Calculated properties

## decomposition of surface-bound RuO₂ to surface-bound RuO and O on Ru(0001) already carrying 3.9 O adatoms per nm², supercell area of 1.02 nm²
optB88-vdW//rev-vdW-DF2 results
remark: the same calculation in rev-vdW-DF2 missed its lab check on clean surfaces' barriers; the layer rearranges into a higher form than its reference, and a lower one may exist; any barrier to entering the layer is left out
energy of the transition state relative to the gas-phase reactant: -3.78 eV

## the reaction N2* → 2 N* on Mo(110) precovered with 10.7 F per nm², 1.12 nm² cell
rev-vdW-DF2 results
remark: this method missed its lab check on clean surfaces' barriers; the layer has a lower arrangement that the search missed; the layer rearranges into a higher form than its reference, and a lower one may exist; any barrier to entering the layer is left out
energy of the transition state relative to the gas-phase reactant: -0.26 eV